Calculated properties

| Compound | Symmetry | System | Functional | Remark | Result |
|---|---|---|---|---|---|
| (2×2)-O/Ru(0001), 0.25 ML in hcp hollow sites | - | band of the bend of CH bonded to two C and Ru (mixed with the C-C stretch of CH bonded to two C and Ru; the highest in wavenumber of 5 such; 3 modes per cell) at the reacting site after the step RuCp2 → C10H9Ru* + H* (RuCp2 dissociates at a C-H bond of a ring), slab model with a cell area of 1.0 nm² | DFT-PBEsol | not checked against measurements; the product may have lower forms | infrared intensity (per cell, field normal to the surface) 1.4 km/mol |
| monoclinic ordered Sc0.125Al0.875N | Cm | C_N, ordered alloy, Wyckoff position 4b coordinated by 3 Al and 1 Sc atoms at 1.91 Å on average | r2SCAN with HSE06 band edges | a further charge may be stable; a charge may not be stable; the carriers may be the host's own; this method missed its lab check | highest stable charge 5 e |
| gallium nitride | - | (V_Ga + Mg_Ga) complex, overall spin moment 2 μB when the defect charge is +2, 1 μB when it is +1 | DFT (r2SCAN) | the same atoms are lower as another defect; one charge would lose its carrier to a band; such energies were too low in their lab check | vertical emission energy if radiative (electron capture at charge +2) 1.97 eV; vertical photoionization energy (hole release from charge +2) 0.39 eV |
| amorphous ternary oxide containing gallium and zinc in a mole ratio of 1 to 2 | - | O atom (bonded to 3 Zn at 1.87 to 1.91 Å), non-defective cell, melt-quench realization 7 | LAK on r2SCAN geometries | such values missed their lab check; a learned potential made the glass | quadrupole coupling C_Q of ¹⁷O 3.35 MHz |
| baddeleyite-type hafnium oxide | - | (N_O + In_Hf) complex, charge -1, spin 1/2, on the O site with 3 Hf at a mean 2.08 Å, about C1 symmetry, nucleus: Hf with 6 O at 2.04 to 2.23 Å and 1 N at 2.10 Å, 2.1 Å from the atom with the most spin | hybrid DFT (HSE06) | this charge is never the stable one; the isotropic part lacks core polarization | principal ¹⁷⁷Hf hyperfine value (smallest in size) -23.5 MHz; principal ¹⁷⁷Hf hyperfine value (middle in size) -25.9 MHz; principal ¹⁷⁷Hf hyperfine value (largest in size) -27.6 MHz |
| cubic diamond (carbon) | - | Na_C, charge -2, spin 1/2, about C3v symmetry, nucleus: C with 4 C at 1.47 to 1.56 Å and 1 Na at 2.46 Å, 1.47 Å from the atom with the most spin, mean of 3 alike | hybrid DFT (HSE06) | - | principal ¹³C hyperfine value (smallest in size) -22.9 MHz; principal ¹³C hyperfine value (middle in size) -23.3 MHz; principal ¹³C hyperfine value (largest in size) -26.2 MHz; core-polarization part of the isotropic ¹³C hyperfine coupling 2.80 MHz |
| AlN(10-10), with one NH2 on each top Al and one H on each top N | - | band of the symmetric Hf-N stretch of NH2 bonded to Hf (one mode per cell) at the reacting site after the step N-H* + N-Hf(NH2)3* → (N)2Hf(NH2)2* + NH3 (earlier: HfCl4 binds at N-H and loses Cl as HCl, then NH3 replaces the grafted group's Cl with NH2, releasing HCl (three times)), 0.9 nm² cell | rev-vdW-DF2 | the product may have lower forms; less sure, as it couples to atoms that were held | harmonic wavenumber 561 cm-1 |
| SnS-type monolayer of PbGeS2 (Ge and S above, Pb and S below) | - | in a form that is relaxed from a start with the two planes slid opposite ways, and the metals close together between the chalcogens, on the polar form's lattice | DFT-PBEsol | not checked against measurements | energy relative to the polar form 361.25 meV per 4-atom cell |
| bulk SiGe (F-43m) in which 3.12% of the germanium sites are occupied by cadmium (impurity density 7.3×10²⁰ cm⁻³) | - | long-range-ordered alloy, regularly spaced neutral dopants, constrained to the pristine r2SCAN cell, no SO coupling | HSE06 on r2SCAN geometries | not checked against measurements; its carriers are neither clearly free nor bound | shift of the conduction band edge on doping (aligned at the host's cores) 0.073 eV; spectral weight kept by the conduction band edge 97 %; share of the conduction band edge on Cd 1.1 % |
| Ti-for-Al substitution at the coincidence-site-lattice interface of θ-CuAl2(001) (Al-terminated) and α-quartz SiO2(0001) (O-terminated) | - | solute replacing the most open Al atom, one per 1.08 nm², 3:5 surface-cell coincidence, 15° rotation, strain on SiO2 3.5% and -0.4% | DFT (r2SCAN) | not checked against measurements; an idealized interface, with no sites tried inside the SiO2; the partner has distorted | segregation energy from a substitutional site in bulk CuAl2 (negative if bound) 0.27 eV |
| zinc-blende GaAs | F-43m | Pt on Ga's site, in its lowest form at each charge | hybrid DFT (HSE06) | the spin is unsure; it may have changed its form | change in formation energy at +1% strain under uniaxial stress along [110] in the most favourable orientation (charge +1, Fermi level at the valence band top) -47 meV |
| reaction in which H2O2 oxidises the Ge–Ge bond of the germanium model fragment Ge(GeH3)2(OH)-GeH3 in an aqueous medium | - | +3 explicit H₂O, c(etchant) = 1 mol/L, stepwise oxidation, alternative to the most favorable path found | ωB97M-V/C-PCM//B3LYP-D4 | this method missed its lab check; ωB97M-V's barriers for Ge and SiGe are far above those from measured etch rates | Gibbs energy barrier at 25 °C (largest rise from the reactants or any minimum reached first) 156.7 kJ/mol |
| clean bixbyite In2O3(111) surface | - | surface O atom (bonded to 3 In, and to Si of the adsorbate; 0.2 Å above the adsorbate-free surface's top heavy atom) beside reacted SiH2I2 (split into H2ISi (on O) and I (on In)), at a coverage of 0.56/nm² | PBEsol ΔSCF on r2SCAN+rVV10 geometries | its lab check passed, but had no case like this; other products may be lower | core-level O 1s binding energy (from the vacuum level of the adsorbate-free surface, calibrated to one measured line) 536.75 eV; core-level O 1s binding-energy shift (relative to the substrate's own line) 1.64 eV |
| substrate-free SnO2 film (tetragonal rutile, P42/mnm) with (100) orientation and 6 layers of cations | - | (2×1) surface cell of 30 Å², 3 HF adsorbed per side | r2SCAN+rVV10 | not checked against measurements; some molecules are loosely bound and turn easily; sensitive to the arrangement of H | magnitude of the difference between its faces' vacuum levels 0.00 eV; change in ionisation energy from the bare film (from the bulk band edge, mean of both faces) 0.42 eV |
| a-InGaZnO4 surface at a coverage of 6.9 OH/nm² | - | band of the bend of OH bonded to Ga (the higher in wavenumber of 2 such; one mode per cell) at the reacting site before the step O-H* + HfCl4 → O-HfCl3* + HCl, slab model with a cell area of 1.2 nm² | r2SCAN+rVV10 | such values missed their lab check in r2SCAN+rVV10; one small patch, and a learned potential made the glass | harmonic wavenumber 987 cm-1; harmonic wavenumber with D in place of H 732 cm-1 |
| a 6-atom Co cluster on α-cristobalite SiO2(101) with 4.9 single silanols per nm² | - | lowest form found, unreacted with the surface | r2SCAN+rVV10 | this method missed its lab check; may include a change of the surface itself; a much lower form may have been missed; rests on an intact structure that is metastable against reacting with the surface; the flat form may be barely stable, or a saddle; the flat form isn't level | binding energy per atom against isolated adatoms (positive if bound) 1.82 eV; energy to detach one atom as an isolated adatom 3.00 eV; binding energy per atom against free atoms (positive if bound) 2.66 eV; energy to split into adsorbed clusters of 4 and 2 atoms 3.59 eV; energy to split into adsorbed clusters of 3 and 3 atoms 4.62 eV |